Calculated properties

| formula | system | functional | remark | initial-state chemical shift of the O 1s binding energy from its mean in the defect-free film [eV] | initial-state ΔBE(O 1s) vs. the same atom without the defect [eV] |
|---|---|---|---|---|---|
| amorphous-phase InGaZnO4 | O atom (bonded to 2 In, 1 Ga and 1 Zn; to 2 In and 2 Ga without the defect; 3.10 Å from the defect) at an O vacancy (charge 0; the missing O was bonded to 1 In and 2 Ga; nearest metals Ga at 1.6 Å, Ga at 1.8 Å, In at 2.3 Å, Zn at 2.9 Å and Zn at 3.0 Å) | r²SCAN | not checked against measurements; a learned potential made the glass; with the core hole its sign may differ | -0.04 | -0.02 |